Compound	Symmetry	Case	Method	Remark	Result
wurtzite AlN	P63mc	C on N's site next to Ge on Al's site, charge -1, spin 1/2, about Cs symmetry, nucleus: Al with 4 N at 1.88 to 1.90 Å, 5.23 Å from the atom with the most spin, mean of 2 alike	HSE06	this charge is never the stable one; the isotropic part lacks core polarization	smallest-magnitude principal component of A(²⁷Al) 11.0 MHz; principal ²⁷Al hyperfine coupling of second-largest magnitude 11.1 MHz; aluminum-27 A-tensor principal value with the largest magnitude 12.4 MHz
reaction Sc(acac)3* → Sc(CH3C(O)CHC(CH2)O)(acac)2* + H* on Al/Sc-terminated Al3Sc(111) precovered with 15.3 Al per nm²	-	2.03 nm² cell, acac: acetylacetonate	rev-vdW-DF2	this method missed its lab check on clean surfaces' barriers; the surface itself rearranges; the layer rearranges into a higher form than its reference, and a lower one may exist; it binds differently on the clean surface	difference in gas-referenced transition-state energy between the covered and clean surfaces (covered − clean) 1.15 eV
amorphous In-Ga-O with In:Ga = 2:1	-	O atom (bonded to 2 In and 1 Ga; 2.29 Å from the defect) at interstitial H (charge +1; as a hydroxyl; nearest metals In at 2.4 Å, In at 2.4 Å, In at 2.7 Å, Ga at 2.7 Å and Ga at 2.9 Å)	r2SCAN	such values missed their lab check; a learned potential made the glass	¹⁷O quadrupolar coupling constant C_Q 5.95 MHz; electric field gradient asymmetry parameter 0.12
a-InGaZnO (In:Ga:Zn = 1:1:2)	-	O atom (bonded to 1 In, 1 Ga and 1 Zn; 2.69 Å from the defect) at interstitial H (charge +1; as a hydroxyl; nearest metals Zn at 2.5 Å, Zn at 2.5 Å, In at 2.7 Å, In at 2.7 Å and In at 2.7 Å)	HSE06 on r2SCAN geometries	such values missed their lab check; a learned potential made the glass; includes a lasting rearrangement of the glass	¹⁷O quadrupolar coupling constant C_Q 4.47 MHz
GaN(0001)-(2×2):H with N adatoms	-	neutral Sb atom on N's site, cell cross-section 1.05 nm² parallel to the surface	r2SCAN+rVV10	includes a rearrangement of the surface	Bader charge of the Sb atom (in an adatom's place) -0.13 e; Bader atomic charge of Sb in layer 2 -0.35 e; QTAIM charge of the Sb atom in the fourth atomic layer -0.67 e
aqueous cleavage of the Si-O bond of Si(OH)3-OB(OH)3⁻ (a cluster model of borosilicate glass) by F⁻ with NH4⁺	-	1 M pre-complexed etchant, +3 explicit H2O, associative route	ωB97M-V/SMD//B3LYP-D4	this method missed its lab check; in ωB97M-V/SMD it lies below a neighboring minimum, so is no barrier from that side	ΔG‡(TS2, H transfer) measured from the separated reactants at 25 °C 34.9 kJ mol⁻¹
reaction H₂O* + Cl* → HCl* + OH* on the Al/Ru-terminated RuAl(110) surface	-	-	rev-vdW-DF2	this method missed its lab check	reaction barrier referenced to the separately adsorbed reactants 0.94 eV
gaseous AsCl	-	name: arsenic monochloride	G0W0@ωB97X-D3(BJ)//ωB97X-D3(BJ)	not checked against measurements	IE of occupied level 7, numbered from the top with degenerate levels merged 19.4 eV; IE of occupied level 8, numbered from the top with degenerate levels merged 25.7 eV
the aqueous oxidation of the Si-Ge bond of SiF3-Ge(GeH3)3 (a cluster model of SiGe) by peracetic acid	-	3 further explicit waters, etchant at 1 mol/L, multistep oxidation	ωB97M-V/SMD//B3LYP-D4	this method missed its lab check	electronic energy of the product complex relative to the isolated reactants -508.4 kJ mol⁻¹
hydrogenated silicon-rich silicon nitride (SRN, a-SiN:H, H atomic fraction 13%) represented by Si₅₂N₅₆H₁₆	-	one H2 molecule, at one cell's bottleneck, in a ring of 7 Si and 5 N atoms, centred 1.3 Å from the nearest atom of the undisturbed glass, closest contact H to H 1.54 Å	r2SCAN+rVV10	the glass is a bond-switching model	jump length across the barrier 3.8 Å; max. net displacement of a matrix atom in the diffusion jump 0.6 Å; diffusion barrier of that individual hop from its less stable site, with coarser settings 0.22 eV; single-hop migration barrier from the deeper site (coarser settings) 2.36 eV
BSG (Si₃₀B₈O₇₂, B:Si = 4:15)	-	reaction Si-O + NH3 → Si-NH2 + H-O of one molecule with one Si-O bond, at a typical Si–O–Si linkage of 153°, breaking bond 1.61 Å, target Si bonded to 4 O, leaving O to 2 Si	r2SCAN on r2SCAN+rVV10 geometries	barely checked against measurements; the glass is a bond-switching model; probably about 0.2 eV too low, to judge by coupled cluster on molecules	ΔE‡ (relative to the separated gas molecule and glass) 1.82 eV
Ni3Si	Pm-3m	Pd migration by the interstitial mechanism	r2SCAN	-	net atomic charge of Pd from Bader analysis, lowest-energy state -0.41 e; μ(Pd) in the lowest-energy state 0.01 Bohr magnetons; relaxation volume Ω_rel of the lowest-energy state 23.6 Å³; minimum Pd-Ni distance in the ground state 2.54 Å; minimum Pd-Si distance in the ground state 2.55 Å